First-principles data

Task: estimate the ωB97X-D3(BJ) result for the transition state of the gas-phase protolysis MoF6 + N2H4 → Mo(NH2NH)F5 + HF (singlet path).
Answer: d(Mo–F) of the breaking bond 2.46 Å, Mayer bond order (MBO) of the Mo–F bond being broken 0.35, d(H–N) of the breaking bond 1.50 Å, Mayer bond order (MBO) of the H–N bond being broken 0.20, bond-forming Mo···N distance 2.10 Å and Mayer bond order of the incipient Mo···N bond 1.03

Q: What does transition-state theory on optB88-vdW//r2SCAN+rVV10 give for the reaction Ru(dmbd)(CO)3 → RuC9H10O3(NH2)* (in which the surface's Si-N bond parts, with what it took from the surface in brackets; Ru(dmbd)(CO)3 = tricarbonyl(2,3-dimethylbutadiene)ruthenium) on amorphous Si3N4 with 4.3 NH2 and 4.3 NH per nm² (1.16 nm² cell, gas at 10 Pa) (remark: r2SCAN+rVV10 missed its lab check on sticking probabilities; its edge-sharing tetrahedra may be unusually reactive; one patch of a glass that a learned potential made; the slab has a lower form; with estimated vibrations)?
A: The log10 of the first-order rate constant for reaction of the adsorbed species, in s⁻¹, at 250 °C is -6.3.